1. Al2PSb [P-4m2], neutral Sb_P defect, simulation box of 32 atoms: PBE mean radial displacement of the defect's first coordination shell (positive outward) 0.223 Å, largest atomic shift in the host crystal 0.223 Å
2. GeHf2O6 [C222], N_O defect (next to 2 Hf), doped with 16.7% nitrogen: rSCAN total spin magnetic moment of the cell 1 Bohr magnetons, highest spin magnetic moment among all atomic sites 0.291 Bohr magnetons
3. CdPbSSe [R3m], (11-20) slab, slab thickness = 8.2 Å: PBE CBM depth below vacuum 3.55 eV
4. ZrTi2N3 [P-3m1], (10-10) slab, slab thickness = 10.6 Å: r2SCAN electronic DOS in a window of about ±0.2 eV centered on the Fermi energy 0.438 states/eV per atom
5. LiAg3C2O6 [P1]: SevenNet-0 (machine-learned potential) heat of formation -1.06 eV per atom
6. Au2PbP2 [Cmcm]: LDA electronic DOS in a window of about ±0.4 eV centered on the Fermi energy 0.303 states/eV per atom
7. NbPt2Al3 [Pmc2_1]: PBEsol (remark: doubtful: it includes the strain energy of another functional's geometry) heat of formation -0.65 eV per atom
8. zinc-blende GaAs [F-43m]: HSE06@PBE calculated smallest valence-to-conduction band gap at the same k-point 0.865 eV; vs experiment: band gap 1.43 eV (zincblende)
9. ZrNCl (zirconium nitride chloride), free-standing 2D crystal: PBEsol a 3.591 Å, distance between the outermost atomic planes 6.178 Å
10. Ru3MnO8 [C2/m], neutral H_i defect, 24-atom cell, μ_i = μ_i(pure element): PBE energy of formation -0.30 eV
11. InAl2N3 [Cmc21], C substituting for N (3-fold site), 5.56% C: RPBE total spin magnetic moment of the cell 1 Bohr magnetons, highest spin magnetic moment among all atomic sites 0.520 Bohr magnetons
12. ScGaO3 [R3c], W_Ga defect, site fraction 1/8: PBE (remark: doubtful) highest spin magnetic moment among all atomic sites 1.921 Bohr magnetons